According to AM05, CrPd6Zn [P4/mmm] (spin spiral, turn angle 120°) has a largest spin moment on one atom of 2.458 μB.

According to PBEsol, CaI6KNaSr [R3] (uniaxially strained by +1% along [11-20]) has a volume of 42 Å³/atom.

At the HSE06 level, PdTa3 [Cmmm] (remark: without LO-TO splitting) shows a highest zone-center phonon of 177 cm-1.

At the r2SCAN level, Cr3Pb3STe5 [Cm] shows a calculated band gap of 0.0 eV.

At the PBEsol level, Au3Cr2Cu [P4/mmm] (remark: not the ground state) shows a density of 13.73 g/cm³, a mean distance to the nearest neighbour of 2.696 Å, a lattice constant a of 3.174 Å, a lattice constant c of 9.099 Å and a mean distance from the Au site to its 12 nearest neighbours of 2.841 Å.

At the mBEEF level, Fe4SiTi3 [Im-3m] (under 15 GPa) shows a volume of 11 Å³/atom.

According to r2SCAN, titanite-type CaGe2O5 [C2/c] ((100) plane strained biaxially by +1.2%) has a calculated band gap of 3.1 eV.

According to r2SCAN, NbTa2W5 [Pm] has a density of states within about 0.2 eV of the Fermi level of 0.493 states/eV per atom.

According to rMS-RPBEl, FNbO7SbTa [Amm2] has a calculated smallest direct gap of 2.125 eV.

According to r2SCAN, AlCuF6 [R-3] has a lattice constant a of 4.786 Å, a lattice constant c of 12.80 Å, a density of 4.012 g/cm³ and a mean distance to the nearest neighbour of 1.818 Å.

At the MS-B86bl level, GaNiPd2 [P4/mmm] shows a magnetic moment of 0.2 μB/atom.

According to OFR2, AlCCoFe2 [P4/mmm] (under 1.5 GPa) has a calculated band gap of 0.0 eV.